Calculated properties

formula	symmetry	case	theory	result
Ag₃Au₃Ge₁₀P₁₂	R3m	temperature: 900, bands: hse06, carriers: electrons, doping: 19	strained cells' levels (r2SCAN, without spin-orbit coupling)	deformation potential Ξ of the conduction band 1.9 eV
Bi2Ta3Nb3S12	P321	-	HSE06	average volume per atom 20.5 Å3/atom